{"compound": "a Ga dangling bond (backed by three N) with Mg in place of the Ga near the interface of HfO2 on GaN(0001)", "system": "0.7 Å into the GaN from interface 1, the Ga face, (0001), of GaN against HfO2", "method": "r²SCAN", "remark": "one site in one model; not checked against measurements", "passivation reaction energy (negative if exothermic) exchanging atoms with hcp Mg and α-Ga (Fermi level at mid-gap of GaN) [eV]": -0.83}